| crystal | space group | case | functional | remark | result |
|---|---|---|---|---|---|
| SrCaTi2O6 | P4mm | - | DFT (LDA) | - | harmonic average of the effective mass of holes over crystal directions 1.370 mₑ |
| NbAlO4 | I-4m2 | - | DFT-PBE | doubtful | harmonic average of the effective mass of holes over crystal directions 3.024 mₑ |
| InSc2YN4 | I4/mmm | +2.25% shear strain between [110] and [001] | DFT-r2SCAN | doubtful | harmonic average of the effective mass of holes over crystal directions 0.456 mₑ |
| Ti2ScNaO6 | I-42m | - | DFT-PBE | - | harmonic average of the effective mass of holes over crystal directions 1.046 mₑ |
| Sr3Hf2SnO9 | P4/mmm | at 5 GPa | DFT-r2SCAN | - | harmonic average of the effective mass of holes over crystal directions 1.298 mₑ |
| ZnPb2SSe2 | I-4m2 | - | DFT-r2SCAN | - | harmonic average of the effective mass of holes over crystal directions 0.577 mₑ |
| TiFe2PbO6 | R3 | - | DFT-PBEsol | doubtful | harmonic average of the effective mass of holes over crystal directions 2.229 mₑ |
| ordered Ga0.75Al0.25N | Pm | at 4 GPa | DFT-r2SCAN | - | harmonic average of the effective mass of holes over crystal directions 0.534 mₑ |
| SnGe2SiO8 | C2 | - | DFT-PBE | - | harmonic average of the effective mass of holes over crystal directions 3.685 mₑ |
| ordered In0.25Ga0.75S | P3m1 | - | DFT-r2SCAN | - | harmonic average of the effective mass of holes over crystal directions 0.415 mₑ |
| Si6GeC5 | P31m | -1.5% uniaxial strain along [11-20] | LAK | - | harmonic average of the effective mass of holes over crystal directions 0.533 mₑ |
| TiSnBa2O6 | P4/mmm | +1% biaxial strain in the (110) plane, other dimensions held | DFT-PBEsol | doubtful | harmonic average of the effective mass of holes over crystal directions 1.155 mₑ |
| LaF3 | Pnma | - | DFT-PBE | doubtful: the result may have an error that comes from the set-up or the analysis | harmonic average of the effective mass of holes over crystal directions 7.792 mₑ |
| GaSc2N3 | P-3m1 | on the lattice of Sc2AlN3 | WC | - | harmonic average of the effective mass of holes over crystal directions 0.557 mₑ |
| ordered Sn0.75Si0.25O2 | C2/m | - | DFT-PBE | - | harmonic average of the effective mass of holes over crystal directions 1.621 mₑ |
| ordered CuIn0.75Ga0.25O2 | P2/m | +1% uniaxial strain along [100] | DFT-PBEsol | doubtful | harmonic average of the effective mass of holes over crystal directions 2.710 mₑ |
| SnHfSr2O6 | P4/mmm | at 5 GPa | BLYP | doubtful | harmonic average of the effective mass of holes over crystal directions 1.379 mₑ |
| rock-salt NaCl | Fm-3m | - | DFT-r2SCAN | - | harmonic average of the effective mass of holes over crystal directions 1.323 mₑ |
| ordered W0.25Mo0.75S2 | Pmm2 | - | PBE+D3(BJ) | - | harmonic average of the effective mass of holes over crystal directions 0.701 mₑ; Hill-averaged shear modulus GH 46.73 GPa; VRH-averaged elastic modulus E 112.6 GPa; Poisson's ratio νH in the Hill approximation 0.204 |
| ordered Sn0.25Ge0.75O2 | C2/m | +1% uniaxial strain along [001], other dimensions held | DFT (LDA) | - | harmonic average of the effective mass of holes over crystal directions 1.340 mₑ; energy difference ΔE with respect to the unstrained lattice 0.837 meV atom⁻¹; uniaxial stress σ (positive in tension) 3.124 GPa |
| ordered BaZr0.5Ti0.5O3 | P4/mmm | -1.5% biaxial strain in the (001) plane | optB88-vdW | doubtful | harmonic average of the effective mass of holes over crystal directions 1.250 mₑ |
| Al2YScO6 | Imm2 | - | DFT-PBE | - | harmonic average of the effective mass of holes over crystal directions 1.165 mₑ |
| PbTi2Li4SiO10 | P-4m2 | on the lattice of Li4Ti2SiGeO10 | WC | - | harmonic average of the effective mass of holes over crystal directions 1.504 mₑ |
| ordered Ga0.6Al0.4Sb | C2 | - | TPSS | - | harmonic average of the effective mass of holes over crystal directions 0.103 mₑ |